Computed values

SiH3CH3* fragmentation step giving CH3* + SiH3* on an Cu(111) slab; rev-vdW-DF2 (remark: not checked against measurements); reaction energy (each species adsorbed separately): 0.44 eV
a-SiO2 slab with 4.1 surface OH per nm², reaction [C11H19O2]* + HfCp(NMe2)3 → NMe2* + [C11H19O2]Hf(C5H5)(NMe2)2* (HfCp(NMe2)3 = (cyclopentadienyl)tris(dimethylamido)hafnium) at a full inhibitor layer of 2,2,6,6-tetramethyl-3,5-heptanedione (enol) (bound by Hthd + OH* → C11H19O2* + H2O; 1.4 per nm²), less one molecule per cell,, 1.45 nm² surface unit cell, gas-phase pressure of 10 Pa; transition-state theory on ωB97M-V//r²SCAN+rVV10 (remark: not checked against measurements; an unconfirmed saddle; one patch of a glass that a learned potential made; other bonds change too; the slab has a lower form; with estimated vibrations); log10 of the net rate per site in s⁻¹, ignoring competing reactions (150 °C): -25.2; log10 of the net rate per site in s⁻¹, ignoring competing reactions (250 °C): -21.3; log10 of the net rate per site in s⁻¹, ignoring competing reactions (350 °C): -18.7
monoclinic ZrO2 (space group P21/c), Nb migration by the vacancy mechanism, path: the lowest for long-range travel along one line, on Zr's site, paired with a vacancy of Zr, charge -3; r2SCAN (remark: a rival form or path lies close; not checked against measurements); migration barrier at a hydrostatic volume change of -1.5%: 3.204 eV; migration barrier at a hydrostatic volume change of +1.5%: 3.008 eV; migration barrier at +2% biaxial strain in the (001) plane: 3.158 eV; migration barrier at -1% strain under uniaxial stress along [100]: 3.180 eV; migration barrier at +1% strain under uniaxial stress along [100]: 3.048 eV
dissociation of adsorbed HCHO into adsorbed HCO and H on the Al/Ni-terminated NiAl(110) surface; r²SCAN+rVV10//rev-vdW-DF2 (remark: not checked against measurements); reaction energy (each species adsorbed separately): 0.12 eV
bare W(110), reaction MoCl5 → MoCl4* + Cl* at a full inhibitor layer of pentanenitrile (bound by BuCN → C5H8N* + ½ H2; 2.7 per nm²), 1.48 nm² cell; r²SCAN+rVV10 (remark: an unconfirmed saddle; the inhibitors move aside, over an unknown barrier); Bader charge of the reacting Mo atom at the transition state: 1.48 e; Bader charge of the reacting Cl atom at the transition state: -0.63 e
aqueous-phase scission of the silicon–oxygen bond in Si(OSiH3)3-OH (a molecular model for SiO2) by NH3, 3 extra explicit H2O, [etchant] = 1 M, associative pathway; ωB97M-V/SMD//B3LYP-D4 (remark: this method missed its lab check); electronic energy of the reactant complex relative to the separated reactants: -55.1 kJ/mol; electronic energy of the first transition state relative to the separated reactants (Si-N forms): -16.6 kJ/mol; electronic energy of the first intermediate relative to the separated reactants (adduct): -41.7 kJ/mol; electronic energy of the second transition state relative to the separated reactants (Si-O forms): -8.1 kJ/mol; electronic energy of the second intermediate relative to the separated reactants (adduct): -15.0 kJ/mol; electronic energy of the third transition state relative to the separated reactants (3 H transfers): 16.4 kJ/mol
amorphous InGaZnO4, Zn atom (bonded to 4 O; 3.89 Å from the defect) at an O vacancy holding one H (charge +1; as H on metal; the missing O was bonded to 1 In, 1 Ga and 1 Zn; nearest metals Ga at 1.7 Å, Zn at 2.1 Å, In at 2.3 Å, Zn at 2.8 Å and Zn at 3.0 Å); LAK on r²SCAN geometries (remark: such values missed their lab check; a learned potential made the glass; the sign means little, as η is near 1); quadrupole coupling C_Q of ⁶⁷Zn: -25.9 MHz
gaseous GaH, name: gallium monohydride; binary-encounter-Bethe (BEB) theory on Hartree-Fock orbitals with an ωB97M-V threshold (remark: not checked against measurements); peak total electron-impact ionization cross section: 4.26 Å²; electron energy at the peak of the ionization cross section: 56 eV
zero-bias MIM junction of FE Hf0.5Zr0.5O2(001) (Pca2_1) with Ir(110) on both sides, tFE = 8 cation layers, ordered alloy, Ir (FCC) strained to match the FE, single domain, abrupt metal/FE interfaces, P = 0 for cubic fluorite; TASK on r²SCAN+rVV10 geometries (remark: the same calculation in r2SCAN+rVV10 missed its lab check; includes any change in the interface's bonding); change in the electron barrier on polarization switching (pointing away from the electrode minus toward it): -0.12 eV
RuO2 adsorbed on Ru(0001) precovered with 3.9 C per nm², 1.02 nm² cell; rev-vdW-DF2 (remark: the search may have missed a lower arrangement of the layer); shortest bond from adsorbate Ru to surface Ru: 2.57 Å; shortest bond from adsorbate O to surface Ru: 2.05 Å; longest Ru-O bond length within the adsorbate: 1.99 Å
Ir vacancy in the (331) surface of fcc Ir, larger simulation cell, 180 sites, ideal bulk termination; r2SCAN (remark: this method missed its lab check on pure metals' adatoms); migration barrier (along [-110]): 1.77 eV; migration barrier (across [-110]): 1.99 eV
monoclinic HfO2 (space group P21/c), interstitial Co, net spin 1 μB at charge +2 and 2 μB at charge +1; HISS (remark: a lower electronic state was found; such values missed their lab check); relaxation energy (charge +2, from the geometry of charge +1): 1.43 eV; Huang Rhys factor (charge +2, from the geometry of charge +1): 27; effective phonon energy (charge +2, along the +2/+1 configuration coordinate): 48 meV; relaxation energy (charge +1, from the geometry of charge +2): 1.44 eV; Huang Rhys factor (charge +1, from the geometry of charge +2): 30; effective phonon energy (charge +1, along the +2/+1 configuration coordinate): 44 meV